Simulation summary

| Formula | Symmetry | System | Theory | Remark | Result |
|---|---|---|---|---|---|
| wurtzite SiGe | P63mc | -4.5% uniaxial strain along [11-20], other dimensions held | vdW-DF-C09 | - | energy relative to the unstrained cell 23.73 meV/atom; uniaxial stress, positive in tension -8.027 GPa |
| Cs4SnGeCl12 | R-3m | - | PET-OMat-S (machine-learned potential) | - | shear modulus (Hill average) 4.60 GPa; Young's modulus (Hill average) 11.77 GPa; elastic constant C11 15.47 GPa; elastic constant C12 5.87 GPa; elastic constant C13 5.30 GPa; elastic constant C33 16.23 GPa |
| layered antiperovskite Na4OI2 | - | - | PBEsol | without LO-TO splitting | top optical phonon 366 cm-1 |
| InAlN2 | P3m1 | - | LDA | - | hole mass (harmonic mean over directions) 0.444 m_e |